First-principles data

HfN [Fm-3m, No. 225], randomly placed Al atoms on Hf sites, Hf-site fraction 6%, overall site fraction 2.9/100
functional: r2SCAN on PBEsol geometries
rough share of the projected density of states at the Fermi level (on Hf): 82 %
rough share of the projected density of states at the Fermi level (on N): 17 %
rough share of the projected density of states at the Fermi level (on Al): 0.0 %

RhAl [Pm-3m], randomly placed Cu atoms on Al sites, 2.8 per 100 lattice sites, or 6% of the Al sites
functional: r2SCAN on PBEsol geometries
rough share of the projected density of states at the Fermi level (on Rh): 93 %
rough share of the projected density of states at the Fermi level (on Al): 4 %
rough share of the projected density of states at the Fermi level (on Cu): 3 %

TiAl in amorphous form, liquid-quenched
functional: r2SCAN on PBEsol geometries
remark: a learned potential made the glass
rough share of the projected density of states at the Fermi level (on Ti): 96 %
rough share of the projected density of states at the Fermi level (on Al): 4 %

TiSi2 [Fddd, No. 70], randomly placed C atoms on Si sites, Si-site fraction 9%, overall site fraction 6.2/100
functional: r2SCAN on PBEsol geometries
rough share of the projected density of states at the Fermi level (on Ti): 81 %
rough share of the projected density of states at the Fermi level (on Si): 17 %
rough share of the projected density of states at the Fermi level (on C): 2 %

Re2Al [I4/mmm, No. 139], antisite disorder, degree of long-range order η = -0.01, 1 for perfect order, 0 for a random alloy
functional: r2SCAN on PBEsol geometries
remark: a cell changed shape, which a film might not allow
rough share of the projected density of states at the Fermi level (on Al): 1 %
rough share of the projected density of states at the Fermi level (on Re): 99 %

NiSi [Pnma, No. 62], antisite disorder, degree of long-range order η = 0.50, 1 for perfect order, 0 for a random alloy
functional: r2SCAN on PBEsol geometries
remark: the lattice partly rebuilt itself on relaxing; a cell changed shape, which a film might not allow
rough share of the projected density of states at the Fermi level (on Ni): 83 %
rough share of the projected density of states at the Fermi level (on Si): 17 %

RuAl [Pm-3m, No. 221], randomly placed S atoms on Al sites, Al-site fraction 24%, overall site fraction 11.8/100
functional: r2SCAN on PBEsol geometries
rough share of the projected density of states at the Fermi level (on Ru): 94 %
rough share of the projected density of states at the Fermi level (on Al): 1 %
rough share of the projected density of states at the Fermi level (on S): 4 %

Ir80O20 in amorphous form, liquid-quenched
functional: r2SCAN on PBEsol geometries
remark: its elements have begun to separate, so it may depend on the cell's size; a learned potential made the glass
rough share of the projected density of states at the Fermi level (on Ir): 94 %
rough share of the projected density of states at the Fermi level (on O): 5 %

Ir [Fm-3m], randomly placed interstitial N atoms, 2.9 per 100 lattice sites
functional: r2SCAN on PBEsol geometries
rough share of the projected density of states at the Fermi level (on Ir): 100 %
rough share of the projected density of states at the Fermi level (on N): 0.0 %

Ru80C20 in amorphous form, liquid-quenched
functional: r2SCAN on PBEsol geometries
remark: not fully relaxed; a learned potential made the glass
rough share of the projected density of states at the Fermi level (on Ru): 98 %
rough share of the projected density of states at the Fermi level (on C): 2 %

Ru [P63/mmc, No. 194], randomly placed interstitial H atoms, 12.0 for every 100 atomic sites of the perfect crystal
functional: r2SCAN on PBEsol geometries
rough share of the projected density of states at the Fermi level (on Ru): 100 %
rough share of the projected density of states at the Fermi level (on H): 0.0 %

Al3Sc [Pm-3m], randomly placed interstitial H atoms, 12.0 per 100 lattice sites, begun on the site that a DFT search chose
functional: r2SCAN on PBEsol geometries
remark: the interstitials may not be on their most stable site
rough share of the projected density of states at the Fermi level (on Sc): 64 %
rough share of the projected density of states at the Fermi level (on Al): 35 %
rough share of the projected density of states at the Fermi level (on H): 1 %

Pd2Al3 [P-3m1, No. 164], randomly placed Al vacancies, Al-site fraction 10%, overall site fraction 6.0/100
functional: r2SCAN on PBEsol geometries
rough share of the projected density of states at the Fermi level (on Al): 22 %
rough share of the projected density of states at the Fermi level (on Pd): 78 %

ZrN [Fm-3m, No. 225], randomly placed Zr vacancies, Zr-site fraction 24%, overall site fraction 12.0/100
functional: r2SCAN on PBEsol geometries
rough share of the projected density of states at the Fermi level (on Zr): 76 %
rough share of the projected density of states at the Fermi level (on N): 24 %

Al2Sc [Fd-3m, No. 227], randomly placed Sc atoms on Al sites, Al-site fraction 9%, overall site fraction 5.9/100
functional: r2SCAN on PBEsol geometries
rough share of the projected density of states at the Fermi level (on Sc): 91 %
rough share of the projected density of states at the Fermi level (on Al): 9 %

CuAl2 [I4/mcm, No. 140], randomly placed interstitial N atoms, 2.9 for every 100 atomic sites of the perfect crystal
functional: r2SCAN on PBEsol geometries
rough share of the projected density of states at the Fermi level (on Cu): 54 %
rough share of the projected density of states at the Fermi level (on Al): 43 %
rough share of the projected density of states at the Fermi level (on N): 3 %

IrSi [Pnma], randomly placed Si atoms on Ir sites, 6.0 per 100 lattice sites, or 12% of the Ir sites
functional: r2SCAN on PBEsol geometries
remark: a cell changed shape, which a film might not allow
rough share of the projected density of states at the Fermi level (on Si): 20 %
rough share of the projected density of states at the Fermi level (on Ir): 80 %

PtSi [Pnma], randomly placed interstitial O atoms, 3.0 per 100 lattice sites
functional: r2SCAN on PBEsol geometries
remark: the perfect host distorts too; many defects may have changed form on relaxing
rough share of the projected density of states at the Fermi level (on Si): 21 %
rough share of the projected density of states at the Fermi level (on Pt): 78 %
rough share of the projected density of states at the Fermi level (on O): 1 %

Co [P63/mmc, No. 194], randomly placed interstitial C atoms, c = 3.1/100 per lattice site, FM starting guess
functional: DFT (PBEsol)
rough share of the projected density of states at the Fermi level (on Co): 100 %
rough share of the projected density of states at the Fermi level (on C): 0.0 %

IrAl [Pm-3m, No. 221], randomly placed interstitial O atoms, 11.8 for every 100 atomic sites of the perfect crystal
functional: r2SCAN on PBEsol geometries
remark: a cell changed shape, which a film might not allow; not fully relaxed
rough share of the projected density of states at the Fermi level (on Ir): 94 %
rough share of the projected density of states at the Fermi level (on Al): 3 %
rough share of the projected density of states at the Fermi level (on O): 4 %

PdSi [Pnma, No. 62], randomly placed Pd vacancies, Pd-site fraction 12%, overall site fraction 6.2/100
functional: r2SCAN on PBEsol geometries
remark: a cell changed shape, which a film might not allow
rough share of the projected density of states at the Fermi level (on Si): 31 %
rough share of the projected density of states at the Fermi level (on Pd): 69 %

NiAl [Pm-3m, No. 221], randomly placed interstitial C atoms, 11.8 per 100 host lattice sites, initially placed at the site picked by a machine-learned interatomic potential
functional: r2SCAN on PBEsol geometries
remark: the interstitials may not be on their most stable site; many interstitials left their starting site; many defects may have changed form on relaxing; a cell changed shape, which a film might not allow
rough share of the projected density of states at the Fermi level (on Ni): 85 %
rough share of the projected density of states at the Fermi level (on Al): 7 %
rough share of the projected density of states at the Fermi level (on C): 8 %

TaC [Fm-3m], randomly placed Cl atoms on C sites, 2.9 per 100 lattice sites, or 6% of the C sites
functional: r2SCAN on PBEsol geometries
rough share of the projected density of states at the Fermi level (on Ta): 86 %
rough share of the projected density of states at the Fermi level (on C): 13 %
rough share of the projected density of states at the Fermi level (on Cl): 1 %

TaN [Fm-3m, No. 225], randomly placed Ta vacancies, Ta-site fraction 6%, overall site fraction 2.9/100
functional: r2SCAN on PBEsol geometries
remark: the perfect host distorts too
rough share of the projected density of states at the Fermi level (on Ta): 86 %
rough share of the projected density of states at the Fermi level (on N): 14 %

Ta2N [P-3m1, No. 164], randomly placed B atoms on N sites, N-site fraction 9%, overall site fraction 3.0/100
functional: r2SCAN on PBEsol geometries
rough share of the projected density of states at the Fermi level (on Ta): 95 %
rough share of the projected density of states at the Fermi level (on N): 5 %
rough share of the projected density of states at the Fermi level (on B): 0.0 %

Ni2Al3 [P-3m1, No. 164], antisite disorder, degree of long-range order η = 0.90, 1 for perfect order, 0 for a random alloy
functional: r2SCAN on PBEsol geometries
rough share of the projected density of states at the Fermi level (on Al): 14 %
rough share of the projected density of states at the Fermi level (on Ni): 86 %

CoSi [P213, No. 198], randomly placed Si atoms on Co sites, Co-site fraction 6%, overall site fraction 3.1/100
functional: r2SCAN on PBEsol geometries
rough share of the projected density of states at the Fermi level (on Co): 91 %
rough share of the projected density of states at the Fermi level (on Si): 9 %

ScSi [Cmcm, No. 63], randomly placed Sc vacancies, Sc-site fraction 12%, overall site fraction 6.2/100
functional: r2SCAN on PBEsol geometries
rough share of the projected density of states at the Fermi level (on Sc): 87 %
rough share of the projected density of states at the Fermi level (on Si): 13 %

TiN [Fm-3m], randomly placed Cl atoms on N sites, 12.0 per 100 lattice sites, or 24% of the N sites
functional: r2SCAN on PBEsol geometries
rough share of the projected density of states at the Fermi level (on Ti): 93 %
rough share of the projected density of states at the Fermi level (on N): 6 %
rough share of the projected density of states at the Fermi level (on Cl): 1 %

W2N [I41/amd], randomly placed O atoms on N sites, 6.2 per 100 lattice sites, or 19% of the N sites
functional: r2SCAN on PBEsol geometries
rough share of the projected density of states at the Fermi level (on W): 94 %
rough share of the projected density of states at the Fermi level (on N): 5 %
rough share of the projected density of states at the Fermi level (on O): 1 %

W [Im-3m], randomly placed interstitial H atoms, 12.0 per 100 lattice sites
functional: r2SCAN on PBEsol geometries
rough share of the projected density of states at the Fermi level (on W): 100 %
rough share of the projected density of states at the Fermi level (on H): 0.0 %

amorphous W36Si24N40, melt-quenched
functional: r2SCAN on PBEsol geometries
remark: a learned potential made the glass
rough share of the projected density of states at the Fermi level (on W): 84 %
rough share of the projected density of states at the Fermi level (on Si): 5 %
rough share of the projected density of states at the Fermi level (on N): 11 %